DFT results

ωB97M-V//r2SCAN+rVV10 run on benzotriazole adsorbed on β-Si3N4(0001) with 6.0 NH2 and 6.0 NH per nm², adsorbed as the whole molecule, 0.67 per square nanometre (remark: not checked against measurements) finished: adsorption energy, negative when adsorption is favourable = -0.79 eV
r2SCAN-D4//PBE0-D3(BJ) run on the gas-phase reaction SiMe(NMe2)3 + NH3 → SiMe(NH2)(NMe2)2 + HNMe2 (remark: not checked against measurements) finished: 298 K reaction enthalpy = 3.6 kJ/mol
r2SCAN+rVV10 run on Sr2TiO4 member of the Ruddlesden-Popper homologous series, I4/mmm film, (001) orientation, epitaxially clamped to SrRuO3 (remark: not checked against measurements) finished: effective number of nearest neighbors around Ti = 6, maximum Ti displacement from the ideal position = 0.00 angstrom, maximum O displacement from the ideal position = 0.04 angstrom
LC-ωPBE-D3(BJ)/SMD//B3LYP-D4 run on reaction SiF3-OSiH3 + HO2⁻ (aq, Si-O cleavage, anion O-O bond kept, SiO2 cluster model), 3 additional explicit waters, etchant concentration 1 mol/L, associative mechanism, alternative to the lowest-energy path located (remark: this method missed its lab check; rough, as a constrained structure stands in for a saddle) finished: activation free energy at 25 °C (largest rise from the reactants or any earlier minimum) = 59.6 kJ/mol